Computed values

Formula  Space group  Theory  Result
ScRuSn₄  I4/mcm, No. 140  r²SCAN  minimum ruthenium–tin bond distance d_min 2.82 Å; minimum scandium–ruthenium bond distance d_min 2.99 Å
C₂H₆NI₂  P1̄, No. 2  r2SCAN+rVV10  mean C Bader volume 8.0 Å³; mean H Bader volume 5.1 Å³; mean N Bader volume 10.1 Å³; mean I Bader volume 49.2 Å³
BiTi₄S₈  C2, No. 5  r²SCAN  energy above hull (E_hull) 56 meV/atom; cohesive energy per atom 4.76 eV atom⁻¹; ρ 3.90 g cm⁻³; DFT+SOC formation energy -1.302 eV atom⁻¹
La₅Mg₂Ru₃  I2₁3, No. 199  r²SCAN  lanthanum 5d density of states at the Fermi energy per eV per lanthanum atom 0.42; lanthanum 4f density of states at the Fermi energy per eV per lanthanum atom 0.044; ruthenium 4d density of states at the Fermi energy per eV per ruthenium atom 0.24
ScNiCu  Cmcm  r²SCAN  mean Sc Bader volume 11.0 Å³; mean Ni Bader volume 17.4 Å³; mean Cu Bader volume 15.2 Å³
C₁₁H₁₅N₅OS₂  P1̄, No. 2  r2SCAN+rVV10  2p-projected electron count per N site in the occupied bands 3.4; occupied N 2p band centre relative to the VBM -3.93 eV; 3p-projected electron count per S site in the occupied bands 3.8; occupied S 3p band centre relative to the VBM -3.17 eV
Cs3Ca2H7  I4/mmm  r2SCAN shifted to the HSE06 gap  long-wavelength refractive index 1.73; high-frequency dielectric constant 2.99; refractive index at 589 nm 1.78; birefringence in the long-wavelength limit 0.001; optical birefringence at 589 nm 0.002; Abbe number V_d 22
Y2Fe5B4  Fmmm  r2SCAN + SOC  net spin magnetization 0.45 T